Within r²SCAN, La$_{2}$IrPtP$_{2}$ [Imm2, #44] (spin polarisation off) is found to have a formation energy per atom of -1.4 eV/atom.
Within r²SCAN+rVV10, SrPb2As2 [R-3m] is found to have a formation energy per atom of -0.7 eV/atom.
RbSrAs [P-6m2, #187] was studied in r²SCAN+rVV10, where its density equals 3.28 g/cm3, its E$_{coh}$ equals 2.65 eV/atom and its density of states at the Fermi level equals 0.011 per eV per atom.
Within r²SCAN+rVV10, LiLaS$_{2}$ [R-3m, #166] is found to have a static dielectric constant of 22.